Calculated properties

compound  symmetry  system  functional  remark  result
bixbyite diindium trioxide  Ia-3, No. 206  chromium incorporated on the indium sublattice (CrIn), charge +2, spin 1/2, on the In site with 6 O at a mean 2.19 Å, about C2 symmetry, nucleus: O with 1 Cr at 1.73 Å and 2 In at 2.38 to 2.49 Å, 1.73 Å from the atom with the most spin, mean of 2 alike  PBEsol on HSE06 geometries  -  ¹⁷O hyperfine coupling (A_xx + A_yy + A_zz)/3 2.13 MHz; ¹⁷O dipolar hyperfine coupling T (A∥ = a_iso + 2T) -4.78 MHz; ¹⁷O quadrupole coupling constant -2.63 MHz; atomic spin population (Voronoi partitioning) -0.041 electrons
a shorted capacitor of polar (Pca21) Hf0.5Zr0.5O2 (001) between Ta(110) electrodes  -  8 cation planes thick, ordered alloy, bcc Ta strained to fit the film, abrupt single-domain model, polarization counted from cubic fluorite, polarized from bottom to top, with one O moved from the film's outermost layer into the electrode at the top interface, one per 79 Å², neutral cell, planes counted from the interface that the polarization points away from  r2SCAN+rVV10  not checked against measurements  average atoms-in-molecules (AIM) charge per cation in cation layer 1 2.37 e; average atoms-in-molecules (AIM) charge per cation in cation layer 2 2.67 e; average atoms-in-molecules (AIM) charge per cation in cation layer 3 2.67 e; average atoms-in-molecules (AIM) charge per cation in cation layer 4 2.67 e; average atoms-in-molecules (AIM) charge per cation in cation layer 5 2.67 e; average atoms-in-molecules (AIM) charge per cation in cation layer 6 2.67 e
hexagonal gallium mononitride  -  lithium incorporated on the gallium sublattice adjacent to oxygen incorporated on the nitrogen sublattice (LiGa–ON), charge -1, atom: Ga with 3 N at 1.92 to 1.93 Å and 1 O at 1.95 Å, 2.0 Å from the defect  PBEsol ΔSCF on r2SCAN geometries  such values missed their lab check, which had only other elements  change in gallium 2p binding energy from its perfect-crystal value 0.05 eV
Ga-vacancy defect near the interface of a pseudomorphically strained Al0.25Ga0.75N epilayer on GaN(0001)  -  6.2 Å into the GaN from interface 1 (Ga-face (0001) GaN against Al0.25Ga0.75N), site bonded to 4 N  TASK  one site in one model; the defect moves or rebonds away from this site; the same calculation in HSE06 missed its lab check  spacing of the (q/q−1) and (q+1/q) charge transition levels, U_eff = ε(q/q−1) − ε(q+1/q), at q = +3 0.66 eV
third transition state in the aqueous cleavage of the Ti-O bond of Ti(OSiH3)2(OH)-OSiH3 (a cluster model of a silicate of Ti) by HF  -  3 further explicit waters, etchant at 1 mol/L, a path on which the metal first binds the new group; at this point: Ti-O breaks  B3LYP-D4/C-PCM  -  internuclear distance of the scissile Ti–O bond to the leaving group 3.224 Å; imaginary frequency magnitude 49 cm-1
hexagonal vanadium(III) nitride  P-6m2, No. 187  iridium diffusion via vacancies, on the V sublattice, in a pair with one V vacancy  PBEsol on r2SCAN geometries  the same calculation in r2SCAN missed its lab check  E_a for diffusion at constant c_v 2.39 eV
cation-codoped polar orthorhombic ZrO2 containing Al (6.25% of cation sites) and Ta (6.25% of cation sites)  -  -2% biaxial strain relative to the polar phase's (001) plane, lowest-energy orientation for this phase, one Zr28Al2Ta2O64 SQS cell  r2SCAN+rVV10  not checked against measurements  shortest lattice parameter of the pseudocubic cell 4.919 Å; pseudocubic lattice parameter b_pc, with a_pc ≤ b_pc ≤ c_pc 5.167 Å; long-axis lattice parameter of the pseudocubic cell 5.283 Å
pristine (111) facet of Ni  -  ordered monolayer of the carboxylic acid C11H5F17O2 (R-COOH → RCOO* + ½ H2, R = 1H,1H,2H,2H-perfluorodecyl), surface density 3.21 molecules per nm², 1 in each cell  BEEF-vdW on rev-vdW-DF2 geometries  not checked against measurements  ΔE_rxn per molecule (vs uncoated surface + gas, negative if favourable) -1.45 eV; work function of the bare surface 5.28 eV
reaction SiF3-Si(OH)3 + OH⁻ (Si-Si cleavage, aqueous, Si cluster model)  -  associative pathway, 3 additional explicit waters, etchant concentration 1 mol/L  LC-ωPBE-D3(BJ)/SMD//B3LYP-D4  this method missed its lab check; the change with temperature is unreliable  decadic logarithm of the Eyring–Polanyi rate per bond in s⁻¹ at 80 °C with etchant at 1 mol dm⁻³ -3.4
the intermediate in the aqueous oxidation of the Ge-Si bond of GeH2-Si on an edge of a ten-atom cage cut from silicon and capped with H, as on a (100) face, with Si elsewhere (a cluster model of SiGe) by H2O2  -  3 further explicit waters, etchant at 1 mol/L, multistep oxidation; at this point: with the bond whole  B3LYP-D4/C-PCM  -  internuclear distance of the scissile Ge–Si bond to the leaving group 2.581 Å
the reaction AlH(CH3)2* + RuCl4* → AlH(CH3)2Cl* + RuCl3* on Al/Ru-terminated RuAl(110)  -  -  harmonic transition-state theory on r2SCAN+rVV10//rev-vdW-DF2  the same calculation in rev-vdW-DF2 missed its lab check on barriers; close to its periodic image, so may depend on the cell's size; the barrier may be too low, as DFT didn't follow the whole path; the slab's lower magnetic state isn't used  log10 of the forward rate constant in s⁻¹ at 200 °C, per site at unit coverages 3.0; log10 of the forward rate constant in s⁻¹ at 300 °C, per site at unit coverages 4.7; log10 of the forward rate constant in s⁻¹ at 400 °C, per site at unit coverages 5.9; 300 °C reverse rate constant per site at unit coverages, log10(k/s⁻¹) 11.3
Ca-Ge codoped zincblende AlN with 4.17% and 4.17% of the cations replaced, respectively  -  zero external stress, random alloy modelled by one Al44Ca2Ge2N48 SQS  HSE06 on r2SCAN+rVV10 geometries  not checked against measurements  valence band top measured from that of the wurtzite phase, using anion alignment 0.59 eV; conduction band edge position relative to the wurtzite conduction band edge, aligned at the anions -0.88 eV
cubic molybdenum  Im-3m, No. 229  substitutional-interstitial Mn-C pair (Mn on the Mo site), 108-site supercell, pair separation 1.85 Å, 4 common host neighbors, C coordinated by 5 Mo  DFT (r2SCAN)  -  closest C-Mo contact 2.01 Å
aqueous [Rh(C3H4N2)(OH)(H2O)4]²⁺  -  octahedral, singlet, ligand bound by 1 ring N, protonated at ring N; ligand, in any protonation state: pyrazole  ωB97M-V/SMD//B3LYP-D4 with no outer waters  -  intrinsic atomic orbital partial charge on rhodium 1.35 e; intrinsic atomic orbital charge on the pyrazole ligand 0.32 e; average net charge per water ligand from IAO population analysis 0.21 e; net IAO charge on coordinated hydroxide -0.51 e; most positive H atomic charge (IAO) 0.450 e
monoclinic ZrO2 (-111) slab, initially bare and then modified by exchanging O for 2 Cl (3.0 per nm²)  -  recoil ejection of Zr from the surface, surface-normal outward recoil, Zr with 4 Zr-O / 2 Zr-Cl bonds to the surface, 2.35 Å below the topmost atom, lateral cell 1.33 nm², 0 K  r2SCAN+rVV10 on r2SCAN geometries  not checked against measurements; the free atom's calculated spin isn't the real one's  E_removal (neutral Zr to infinite separation, unrelaxed) 22.66 eV
tetragonal ordered Mg0.5Zn0.5Se  P-4m2, No. 115  nitrogen incorporated on the selenium sublattice (NSe), ordered phase of the alloy  r2SCAN+rVV10  -  unpaired electron count at charge 0 1; unpaired electron count at charge -1 0.0